Calculated properties

## AlB<sub>5</sub>P<sub>5</sub>As (Pm), neutral missing B atom (VB) (site 5 of 5), periodic cell with 24 atoms
HSE06 results
computed largest energy gap near the Fermi level: 0.296 eV
computed E<sub>LUMO</sub> − E<sub>HOMO</sub>: 0.000 eV

## Ba<sub>2</sub>HfTe<sub>4</sub> (P2<sub>1</sub>/m)
LDA results
computed largest energy gap near the Fermi level: 1.424 eV
computed E<sub>LUMO</sub> − E<sub>HOMO</sub>: 1.424 eV

## LiH3Se2O6 (P1)
DD-r²SCANH results
computed largest energy gap near the Fermi level: 7.880 eV
computed E<sub>LUMO</sub> − E<sub>HOMO</sub>: 7.880 eV
lab value: LiH3Se2O6 (Pc): optical gap 4.9 eV (single crystal, 293 K, optical absorption edge)

## YPSe<sub>4</sub> (P-1), substitutional Cl impurity at the Se site (ClSe) (site 1 of 4), 1/16 substitution
HSE06+D3(BJ) results
computed largest energy gap near the Fermi level: 1.244 eV
computed E<sub>LUMO</sub> − E<sub>HOMO</sub>: 1.244 eV
cell spin magnetic moment: 1 μ_B
highest spin moment of any atom: 0.232 μ_B